Compound	Case	Functional	Remark	Core-level Cl 2p3/2 binding energy (from the vacuum level of the adsorbate-free surface, calibrated to one measured line) [eV]
α-cristobalite SiO2(101) with 4.9 Si-CH3 per nm²	Cl atom (bonded to Al; one of 3 alike) of intact adsorbed AlCl3, coverage 0.61 per nm²	HSE06 ΔSCF on r2SCAN+rVV10 geometries	its lab check passed, but had no case like this	203.93